Calculated properties

| compound | case | method | remark | 0 K thermochemical limit for the reaction [eV] |
|---|---|---|---|---|
| the gas-phase dissociative electron attachment e⁻ + SnCl3(OPh) → SnCl3 + OPh⁻ | - | PBE0-D3(BJ)//ωB97X-D3(BJ) | not checked against measurements | 0.01 |
| gas-phase ion-pair formation e⁻ + GaCl2(OMe) → GaCl2⁻ + OCH3⁺ (rearranged) + e⁻ | - | B2GP-PLYP-D3(BJ)//ωB97X-D3(BJ) | not checked against measurements | 7.85 |
| ionizing electron–CoCl(CO)$_2$ collision in the gas phase that yields the CoCl(CO) cation, a neutral CO fragment and 2 free electrons | - | ωB97M-V//ωB97X-D3(BJ) | not checked against measurements | 9.59 |
| dissociative ionization of gaseous CH$_2$FO into CH$_2$F + O⁺ + 2 e⁻ by electron impact | parent molecule: fluoromethoxy radical | PBE0-D3(BJ)//ωB97X-D3(BJ) | not checked against measurements | 18.24 |
| the gas-phase dissociative ionization e⁻ + SiMe3(OMe) → SiMe3⁺ + OCH3 + 2 e⁻ | - | CCSD(T)//ωB97X-D3(BJ) | not checked against measurements | 11.36 |
| gas-phase ion-pair formation e⁻ + WO2(OH)(OtBu) → WO2(OtBu)⁺ + OH⁻ + e⁻ | - | B2GP-PLYP-D3(BJ)//ωB97X-D3(BJ) | not checked against measurements | 11.61 |
| the gas-phase dissociative electron attachment e⁻ + RhCp(C2Me2)(CO) → RhCp(C2Me2)⁻ + CO | C2Me2: 2-butyne | ωB97M-V//ωB97X-D3(BJ) | not checked against measurements; far from the other functionals | 0.45 |
| the gas-phase dissociative electron attachment e⁻ + MoO2ClBr → MoOClBr + O⁻ | - | ωB97M-V//ωB97X-D3(BJ) | not checked against measurements; unsure, as CCSD(T) disagrees | 4.26 |
| the gas-phase dissociative ionization e⁻ + FCN → CN⁺ + F + 2 e⁻ | parent molecule: cyanogen fluoride | PBE0-D3(BJ)//ωB97X-D3(BJ) | - | 19.32 |
| gas-phase dissociative ionization e⁻ + Ti(OEt) → Ti + OEt⁺ (rearranged) + 2 e⁻ | - | B2GP-PLYP-D3(BJ)//ωB97X-D3(BJ) | not checked against measurements; a ground state's spin is unsure | 10.12 |
| gas-phase ion-pair formation e⁻ + GeMe(NH2) → Ge(NH2)⁺ + CH3⁻ + e⁻ | - | B2GP-PLYP-D3(BJ)//ωB97X-D3(BJ) | not checked against measurements | 9.55 |
| dissociative electron attachment to gas-phase SiHFClBr yielding SiHFBr⁻ + Cl | - | CCSD(T)//ωB97X-D3(BJ) | not checked against measurements | 2.61 |
| dissociative attachment (e + AuS → Au⁻ + S, gas phase) | - | ωB97M-V//ωB97X-D3(BJ) | not checked against measurements; unsure, as CCSD(T) disagrees; includes a large, rough spin-orbit shift | 0.78 |
| the gas-phase ion-pair formation e⁻ + AsFBr → AsF⁺ + Br⁻ + e⁻ | - | ωB97M-V//ωB97X-D3(BJ) | not checked against measurements | 8.67 |
| gas-phase dissociative ionization e⁻ + CF3C≡CF → CF3⁺ + C2F + 2 e⁻ | parent molecule: tetrafluoropropyne | CCSD(T)//ωB97X-D3(BJ) | - | 14.44 |
| gas-phase electron-impact dissociative ionization As(SiH$_3$)$_3$ + e⁻ → As(SiH$_3$)$_2$⁺ (rearranged) + SiH$_3$ + 2e⁻ | - | B2GP-PLYP-D3(BJ)//ωB97X-D3(BJ) | not checked against measurements | 10.79 |